Computed values

According to HSE06 on r2SCAN geometries, an O atom (bonded to 2 In, 1 Ga and 1 Zn; 2.76 Å from the defect) at an O vacancy holding two H (charge 0; as two H on metals; the missing O was bonded to 2 Ga and 1 Zn; nearest metals Ga at 1.9 Å, Zn at 2.1 Å, Ga at 2.5 Å, Ga at 3.1 Å and Zn at 3.4 Å) in amorphous InGaZnO4 (remark: such values missed their lab check; a learned potential made the glass) has a quadrupole coupling C_Q of ¹⁷O of 2.23 MHz.